Simulation summary

When a bilayer of ZrSSe (Se-Zr-S from the bottom) on GaSe in AbbA AbC stacking (sites labeled bottom to top, uppercase for anions and lowercase for cations, strained to the same lattice parameter) is calculated with optB86b-vdW (remark: not checked against measurements; sensitive to the choice of valence shells), the stacking energy ΔE referenced to AbbA BcA is 76.87 meV per unit cell and the van der Waals gap (distance between facing atomic planes) is 3.714 angstrom.

When an O atom (bonded to 1 In and 2 Ga; 3.55 Å from the defect) at an O vacancy with one H 2.7 Å away (charge -1; as H on metal; the missing O was bonded to 1 In and 2 Zn; the metals nearest to the vacant site are Zn at 1.2 Å, Zn at 1.8 Å, In at 2.3 Å, Ga at 2.9 Å and Ga at 2.9 Å) in a-InGaZnO₄ is calculated with r²SCAN (remark: such values missed their lab check; a learned potential made the glass; metals trap two of the electrons, and in HSE06 such forms are almost never as stable as charge +1), the C_Q (e²qQ/h) of ¹⁷O is 5.46 MHz and the ηQ is 0.79.